DFT results

## amorphous InGaZnO4 generated with a cooling rate of 270 K/ps, O atom (bonded to 2 Ga and 1 Zn; 2.70 Å from the defect) at an O vacancy holding one H (charge +1; as H on metal; the missing O was bonded to 2 In, 1 Ga and 1 Zn; nearest metals In at 2.0 Å, Zn at 2.2 Å, In at 2.8 Å, Ga at 3.3 Å and Ga at 3.5 Å)
HSE06 on r²SCAN geometries results
remark: such values missed their lab check; a learned potential made the glass; includes a lasting rearrangement of the glass
¹⁷O NMR quadrupolar coupling parameter C_Q: 5.34 MHz

## α-cristobalite SiO2(101) with 4.9 single silanols per nm², etch step (*O)3Si(CH3) + HF(g) → (*O)2SiF(CH3) + *OH (HF breaking the Si-O back bond), 1.63 nm² cell
rev-vdW-DF2//r²SCAN+rVV10 results
remark: r2SCAN+rVV10 missed its lab check on barriers
E_a (from the adsorbed state): 1.50 eV
E_TS (relative to separated reactants): 0.92 eV
reverse activation barrier: 0.34 eV